{"formula": "trigonal RuCoNiSi6", "sg": "P3m1", "xc": "PBEsol", "remark": "doubtful: it includes the strain energy of another functional's geometry", "E_form [eV per atom]": -0.5}
{"formula": "ZrS2", "case": "nanosheet, uniaxial Δa/a0 = +2%, with a the shortest lattice vector", "xc": "r2SCAN", "mean NN distance [Å]": 2.564, "separation of the outermost nuclei along the surface normal [Å]": 2.845, "shortest Zr–neighbor distance in the first coordination shell [Å]": 2.564, "longest Zr–X distance (X = first-shell neighbor) [Å]": 2.583, "in-plane transverse strain [%]": -0.393}
{"formula": "BVCSn", "sg": "P3m1", "xc": "PET-OMat-S (machine-learned potential)", "G_Hill [GPa]": 32.08, "aggregate Young's modulus Y (VRH) [GPa]": 85.98, "stiffness matrix element C11 [GPa]": 303.6, "stiffness matrix element C12 [GPa]": 115.3, "stiffness matrix element C13 [GPa]": 17.03, "stiffness matrix element C33 [GPa]": 87.57}
{"formula": "TiSnS4", "case": "nanosheet, biaxial strain ε∥ = +1%", "xc": "PBE", "electron affinity χ [eV]": 6.3}
{"formula": "vacancy-ordered double perovskite Cs2HfCl6", "case": "+1.5% equibiaxial strain in (110)", "xc": "PBEsol", "average volume per atom [Å³/atom]": 31}
{"formula": "monoclinic Ba4InNbO8", "sg": "C2/m", "xc": "PBE", "E_form [eV per atom]": -2.6}
{"formula": "VSn2S6", "case": "nanosheet", "xc": "PBEsol", "spin polarization around the Fermi energy [%]": 90.96, "maximum site-projected spin moment [μ_B]": 0.937}
{"formula": "hexagonal ZnSe", "sg": "P63/mmc", "measured": "ZnSe (F-43m): formation enthalpy = -163 kJ/mol (298 K)", "xc": "PBE+D3", "E_form [eV per atom]": -0.4}
{"formula": "trigonal Eu2Ir6Rh6P7", "sg": "P-3", "xc": "PBE+U", "total magnetic moment per atom [μB/atom]": 0.7}
{"formula": "cubic LuYOsCu", "sg": "F-43m", "xc": "PBEsol+SOC", "electronic DOS in a window of about ±0.2 eV centered on the Fermi energy [states/eV per atom]": 0.542, "average band velocity magnitude at EF [10⁵ m/s]": 5.362}
{"formula": "YAlO3", "sg": "Imma", "xc": "PBE", "mh* (harmonic average over directions) [m₀]": 1.008}
{"formula": "rhombohedral C", "sg": "R-3m", "case": "initial symmetry R-3m, configuration 2", "xc": "LDA", "energy difference ΔE with respect to the P63/mmc phase [meV atom⁻¹]": 5.64}
{"formula": "orthorhombic PtCu5", "sg": "Cmmm", "case": "-2% uniaxial strain parallel to [001]", "xc": "r2SCAN", "longest Pt–X distance (X = first-shell neighbor) [Å]": 2.625, "average transverse strain [%]": 0.857}
{"formula": "CdGeN2", "sg": "R3m", "xc": "PET-MAD-S 1.6 (machine-learned potential)", "average volume per atom [Å³/atom]": 14}
{"formula": "orthorhombic Ta2Nb2AsP3", "sg": "Pmm2", "case": "-2.4% uniaxial strain parallel to [100]", "xc": "PET-OMat-S (machine-learned potential)", "energy relative to the unstrained structure [meV atom⁻¹]": 6.748, "uniaxial normal stress (compression negative) [GPa]": -5.430}
{"formula": "hexagonal TiSiC2", "sg": "P63mc", "case": "+0.8% uniaxial strain parallel to [0001]", "xc": "PBEsol", "average transverse strain [%]": -0.218}
{"formula": "HfZrSe4", "case": "nanosheet", "xc": "HSE06@PBE", "valence band maximum below the vacuum level [eV]": 5.9}
{"formula": "monoclinic InGaAlN3", "sg": "Cm", "case": "+3% equibiaxial strain in (001)", "xc": "PBEsol", "computed E_gap [eV]": 1.0}
{"formula": "rhombohedral Ge9Si", "sg": "R3m", "case": "-2.4% equibiaxial strain in (0001)", "xc": "PET-OMAD-S (machine-learned potential)", "energy relative to the unstrained structure [meV atom⁻¹]": 12.93, "mean in-plane stress σ∥ (positive = tensile) [GPa]": -3.913}
{"formula": "cubic K2CuSbI6", "sg": "Fm-3m", "xc": "HSE03", "computed direct gap Eg,dir [eV]": 1.665}
{"formula": "Nb2Mo2Se7Te", "sg": "P3m1", "xc": "PBE+D3(BJ)", "average volume per atom [Å³/atom]": 21}
{"formula": "hexagonal HfN", "sg": "P63mc", "measured": "HfN (cubic, Fm-3m): formation enthalpy = -88.24 kcal/mol, or -1.913 eV/atom", "xc": "LDA", "E_form [eV per atom]": -1.6}
{"formula": "NaTi4BiO8", "sg": "R3m", "xc": "SevenNet-0 (machine-learned potential)", "G_Hill [GPa]": 26.45, "aggregate Young's modulus Y (VRH) [GPa]": 73.99, "stiffness matrix element C11 [GPa]": 181.6, "stiffness matrix element C12 [GPa]": 92.53, "stiffness matrix element C13 [GPa]": 89.77, "stiffness matrix element C33 [GPa]": 186.9}
{"formula": "rhombohedral NaMoO2", "sg": "R-3m", "xc": "TPSS", "electronic DOS in a window of about ±0.2 eV centered on the Fermi energy [states/eV per atom]": 0.271, "average band velocity magnitude at EF [10⁵ m/s]": 6.251}